Within r2SCAN meta-GGA, a Ga atom (bonded to 4 O; 3.36 Å from the defect) at interstitial H (charge -1; as H on metal; nearest metals Zn at 1.6 Å, In at 2.1 Å, Zn at 2.1 Å, Ga at 3.0 Å and In at 3.2 Å) in low-density amorphous InGaZnO4 (4.75 g/cm³) (remark: such values missed their lab check; a learned potential made the glass; usually not the lowest form at this charge; the sign means little, as η is near 1) is found to have a nuclear quadrupole coupling constant C_Q of ⁷¹Ga of 23.8 MHz and a η_Q of 0.92.